* Li9Bi2Sb (#71): r2SCAN+SOC energy relative to the composition-weighted average of Li3Bi and Li3Sb in their Fm-3m forms 1.329 meV per atom